Calculated properties

one-shot HSE06 on r2SCAN+rVV10 orbitals and geometries run on unsupported orthorhombic TiO2(100) film (α-PbO2 type, Pbcn, 5 cation layers), 4.5 x 5.5 x 4.9 Å reference cell for hkl, uncovered surfaces (remark: not checked against measurements; these methods wrongly put other TiO2 phases below rutile) finished: E − E_bulk(rutile, P42/mnm) = 420.7 meV per cation, energy of the parent bulk crystal relative to bulk rutile (P42/mnm) = -8.7 meV per cation